First-principles data

amorphous InZnO_x (In/Zn = 1/2), Zn atom (with a share of the trapped electrons; neighbours O at 1.93, 1.99 and 2.15 Å; nearest metal Zn at 2.36 Å; 2.96 Å from the defect) at interstitial H (charge -1; as a hydroxyl; nearest metals Zn at 2.2 Å, Zn at 2.5 Å, Zn at 2.6 Å, In at 2.8 Å and In at 2.9 Å) by DFT-r2SCAN (remark: not checked against measurements; a learned potential made the glass; it may ionize in a larger cell; metals trap two of the electrons, and in HSE06 such forms are almost never as stable as charge +1; without the cell's charged background, about 0.2 eV higher per unit of positive charge; with the core hole its sign may differ) => initial-state Zn 1s binding-energy shift (relative to its element's mean in the defect-free film) 0.23 eV, initial-state Zn 1s binding-energy shift (relative to the same atom without the defect) -0.07 eV
amorphous InZnO_x (In/Zn = 1/5), Zn atom (with a share of the trapped electrons; neighbours O at 1.98, 2.08 and 2.16 Å; nearest metal Zn at 2.58 Å; 1.58 Å from the defect) at an O vacancy with one H 2.2 Å away (charge -1; as H on metal; the missing O was bonded to 4 Zn; the metals nearest to the vacant site are Zn at 1.6 Å, Zn at 1.6 Å, Zn at 1.9 Å, Zn at 2.3 Å and Zn at 3.4 Å) by DFT-r2SCAN (remark: not checked against measurements; a learned potential made the glass; it may ionize in a larger cell; metals trap two of the electrons, and in HSE06 such forms are almost never as stable as charge +1; without the cell's charged background, about 0.2 eV higher per unit of positive charge; with the core hole its sign may differ) => initial-state Zn 1s binding-energy shift (relative to its element's mean in the defect-free film) 0.81 eV, initial-state Zn 1s binding-energy shift (relative to the same atom without the defect) 0.92 eV
amorphous In-Ga-Zn-O (In:Ga:Zn = 2:1:3), Zn atom (bonded to 5 O; to 4 O without the defect; 2.34 Å from the defect) at interstitial H (charge -1; as a hydroxyl; nearest metals Zn at 2.3 Å, Zn at 2.4 Å, Zn at 2.5 Å, Zn at 2.6 Å and In at 2.8 Å) by DFT-r2SCAN (remark: not checked against measurements; a learned potential made the glass; metals trap two of the electrons, and in HSE06 such forms are almost never as stable as charge +1; includes a lasting rearrangement of the glass; without the cell's charged background, about 0.2 eV higher per unit of positive charge; with the core hole its sign may differ) => initial-state Zn 1s binding-energy shift (relative to its element's mean in the defect-free film) -0.35 eV, initial-state Zn 1s binding-energy shift (relative to the same atom without the defect) -0.55 eV
amorphous GaZnO_x (Ga/Zn = 1/5), Zn atom (bonded to 4 O; 4.00 Å from the defect) at an O vacancy holding two H (charge 0; as two H on metals; the missing O was bonded to 1 Ga and 3 Zn; nearest metals Zn at 1.6 Å, Ga at 2.0 Å, Zn at 2.2 Å, Zn at 2.3 Å and Ga at 3.3 Å) by DFT-r2SCAN (remark: not checked against measurements; a learned potential made the glass; with the core hole its sign may differ) => initial-state Zn 1s binding-energy shift (relative to its element's mean in the defect-free film) -0.40 eV, initial-state Zn 1s binding-energy shift (relative to the same atom without the defect) 0.01 eV
amorphous GaZnO_x (Ga/Zn = 1/2), Zn atom (bonded to 4 O; 3.84 Å from the defect) at interstitial H (charge -1; as a hydroxyl; nearest metals Zn at 2.2 Å, Zn at 2.4 Å, Zn at 2.5 Å, Zn at 2.6 Å and Zn at 2.7 Å) by DFT-r2SCAN (remark: not checked against measurements; a learned potential made the glass; metals trap two of the electrons, and in HSE06 such forms are almost never as stable as charge +1; includes a lasting rearrangement of the glass; without the cell's charged background, about 0.2 eV higher per unit of positive charge; with the core hole its sign may differ) => initial-state Zn 1s binding-energy shift (relative to its element's mean in the defect-free film) -0.33 eV, initial-state Zn 1s binding-energy shift (relative to the same atom without the defect) -0.42 eV
amorphous In-Ga-Zn-O (In:Ga:Zn = 1:1:2), Zn atom (neighbours O at 1.87, 1.87 and 1.92 Å; nearest metal Zn at 2.83 Å; 2.45 Å from the defect) at an O vacancy (charge +2; the missing O was bonded to 2 In, 1 Ga and 1 Zn; nearest metals In at 2.3 Å, Zn at 2.5 Å, Ga at 2.8 Å, In at 2.8 Å and Ga at 3.0 Å) by DFT-r2SCAN (remark: not checked against measurements; a learned potential made the glass; without the cell's charged background, about 0.2 eV higher per unit of positive charge; with the core hole its sign may differ) => initial-state Zn 1s binding-energy shift (relative to its element's mean in the defect-free film) 1.21 eV, initial-state Zn 1s binding-energy shift (relative to the same atom without the defect) 0.82 eV
amorphous InZnO_x (In/Zn = 2/1), Zn atom (neighbours O at 1.93, 1.99 and 2.04 Å; H at 1.62 Å; nearest metal Zn at 2.81 Å; 1.62 Å from the defect) at an O vacancy holding one H (charge +1; as H on metal; the missing O was bonded to 2 In and 2 Zn; nearest metals Zn at 1.8 Å, Zn at 2.0 Å, In at 2.1 Å, In at 3.0 Å and In at 3.7 Å) by DFT-r2SCAN (remark: not checked against measurements; a learned potential made the glass; includes a lasting rearrangement of the glass; without the cell's charged background, about 0.2 eV higher per unit of positive charge; with the core hole its sign may differ) => initial-state Zn 1s binding-energy shift (relative to its element's mean in the defect-free film) 0.81 eV, initial-state Zn 1s binding-energy shift (relative to the same atom without the defect) 0.66 eV
amorphous In-Ga-Zn-O (In:Ga:Zn = 1:3:6), Zn atom (bonded to 5 O; 2.47 Å from the defect) at interstitial H (charge +1; as a hydroxyl; nearest metals Zn at 2.4 Å, Zn at 2.4 Å, Zn at 2.5 Å, In at 2.8 Å and Ga at 2.8 Å) by DFT-r2SCAN (remark: not checked against measurements; a learned potential made the glass; includes a lasting rearrangement of the glass; without the cell's charged background, about 0.2 eV higher per unit of positive charge; with the core hole its sign may differ) => initial-state Zn 1s binding-energy shift (relative to its element's mean in the defect-free film) 0.21 eV, initial-state Zn 1s binding-energy shift (relative to the same atom without the defect) 0.31 eV
amorphous GaZnO_x (Ga/Zn = 2/1), Zn atom (bonded to 4 O; to 5 O without the defect; 2.34 Å from the defect) at an O vacancy (charge 0; the missing O was bonded to 2 Ga and 1 Zn; nearest metals Ga at 1.4 Å, Ga at 1.7 Å, Zn at 2.3 Å, Ga at 3.1 Å and Ga at 3.1 Å) by DFT-r2SCAN (remark: not checked against measurements; a learned potential made the glass; with the core hole its sign may differ) => initial-state Zn 1s binding-energy shift (relative to its element's mean in the defect-free film) -0.15 eV, initial-state Zn 1s binding-energy shift (relative to the same atom without the defect) 0.52 eV